Calculated properties

r2SCAN meta-GGA run on cubic Y2O3 (space group No. 206), vacancy-mediated Mg diffusion on the Y sublattice, path: the lowest for long-range travel, charge -4 (remark: the pair may not be bound; not checked against measurements) finished: barrier height for migration = 2.39 eV
RPBE on r2SCAN geometries run on hafnium carbide (HfC) (space group No. 225), Sn diffusion via vacancies, on C's site, paired with a vacancy of C (remark: not checked against measurements; activation energies built on it missed their lab check) finished: Em (3D) = 3.31 eV, highest saddle-point energy for solute jumps, relative to the most stable solute–vacancy pair = 2.53 eV
DFT (PBEsol) run on zinc-blende GaAs (space group F-43m), Zn migration by the interstitial mechanism, path: the lowest for long-range travel, charge 0 finished: barrier height for migration = 1.13 eV
RPBE run on diffusion of the pair of substitutional S and a vacancy on Al sites along the coincidence interface of Al3Sc(111) with O-terminated α-quartz SiO2(0001), matched at 3:4 surface cells, rotated by 30°, SiO2 strained by 1.7% and 1.7% (remark: the same calculation in r2SCAN missed its lab check; an idealized interface; a lower structure may exist) finished: Em along [10-1] = 2.80 eV, Em along [-12-1] = 2.80 eV, minimum migration barrier over directions, relative to the bulk value = 1.57 eV, migration barrier in the easiest direction minus the bulk's, plus the segregation energy = -2.30 eV